DFT results

LDA on r²SCAN+rVV10 geometries gives a wurtzite AlN(0001) slab between two IrAl(110) contacts held at equal potential (8 cation planes thick, CsCl-type IrAl strained to fit the film, abrupt single-domain model, polarized from bottom to top, with one N moved from the film's outermost layer into the electrode at the bottom interface, one per 83 Å², neutral cell) (remark: not checked against measurements; the electrode is strained by up to 5.8%; an electrode reconstructed; the defect may be spread over several sites) a net energy of relocating that N atom into the electrode of 2.74 eV.
RPBE on r²SCAN+rVV10 geometries predicts that (0001)-oriented wurtzite Al0.67Sc0.33N between shorted (110)-oriented molybdenum electrodes (8 cation planes thick, ordered alloy with zigzag chains of the rarer cation, bcc Mo strained to fit the film, abrupt single-domain model, polarized from bottom to top, with one N moved from the film's outermost layer into the electrode at the bottom interface, one per 83 Å², neutral cell) (remark: not checked against measurements; includes a change in the film far from the defect; includes a slide or shear of the stack) has a net energy of relocating that N atom into the electrode of 1.54 eV.
r²SCAN+rVV10 gives (0001)-oriented wurtzite Al0.67Sc0.33N between shorted (111)-oriented aluminum electrodes (8 cation planes thick, ordered alloy with zigzag chains of the rarer cation, fcc Al strained to fit the film, abrupt single-domain model, polarized from bottom to top, with one N moved from the film's outermost layer into the electrode at the top interface, one per 55 Å², neutral cell) (remark: not checked against measurements; an electrode reconstructed) a net energy of relocating that N atom into the electrode of 2.66 eV, a defect-induced change in total Bader electron population of the bottom electrode's host atoms of -0.24, a Bader electron transfer ΔN (defect → top-electrode atoms) of -2.20, a moved-N Bader charge of -2.46 e and a depth of the relocated N measured from the electrode's first metal plane into the electrode of 3.04 Å.